Computed values

| crystal | space group | case | method | remark | result |
|---|---|---|---|---|---|
| Ca4Mn2O7 | Cmce | - | r2SCAN+U | - | V/N 12.4 Å³ per atom |
| cesium manganese iodide (11-20) | #194 | top layer half a layer of CsMnI, then 2 I | r2SCAN+U+rVV10 | - | m_loc of the uppermost Mn sites 4.46 μB |
| CsDyZnSe3 | Cmcm | (010) surface, ending in Cs over 2 Se, from the bulk band edges | r2SCAN+rVV10 | 4f levels left out | conduction band minimum below the vacuum level 0.84 eV |
| monoclinic hafnium oxide | #14 | magnesium on the hafnium site neighboring a missing oxygen atom | HSE06 | - | (0/-) level relative to the valence band maximum 4.45 eV; (0/-) level's depth below the conduction band minimum 1.24 eV; (-/2-) level relative to the valence band maximum 4.98 eV; (-/2-) level's depth below the conduction band minimum 0.71 eV |
| lanthanum fluoride selenide | #194 | chlorine on the selenium site, in the growth that favours it most | r2SCAN with HSE06 band edges | - | defect formation energy E^f for a mid-gap Fermi level -1.00 eV |
| Fe5Co (010) | #65 | top layer 2 Fe, then FeCo | r2SCAN | - | vacuum work function 4.87 eV |
| In6WO12 | #148 | oxygen vacancy diffusion, ion charge: -2, path: the easiest | HSE06 on a learned potential's paths | - | migration energy ΔE_m 0.92 eV |
| FePt0.5Pd0.5 | P4/mmm | random alloy | r2SCAN | - | formation energy -0.24 eV atom⁻¹ |
| β1-trinickel silicide (110) | - | top layer NiSi, then 2 Ni | r2SCAN | - | vacuum work function 4.62 eV |
| Sc3Ga5O12 | Ia-3d | N on O's site | r2SCAN with HSE06 band edges | further charges may be stable | (3+/2+) level relative to the valence band maximum 1.06 eV; (3+/2+) level's depth below the conduction band minimum 4.38 eV; (2+/+) level relative to the valence band maximum 1.67 eV; (2+/+) level's depth below the conduction band minimum 3.77 eV; (+/-) level relative to the valence band maximum 2.16 eV; (+/-) level's depth below the conduction band minimum 3.29 eV |
| disilicon dinitride oxide | #36 | copper on the silicon site, in the growth that favours it most | r2SCAN with HSE06 band edges | - | E_f(q = +1, E_F = E_VBM) 6.53 eV; E_f(q = 0, E_F = E_VBM) 7.01 eV; E_f(q = -1, E_F = E_VBM) 8.68 eV; E_f(q = -2, E_F = E_VBM) 11.80 eV; E_f(q = -3, E_F = E_VBM) 17.33 eV |
| orthorhombic Ruddlesden–Popper La4310 | #64 | - | r2SCAN | - | magnetic moment per atom 0.24 μB/atom |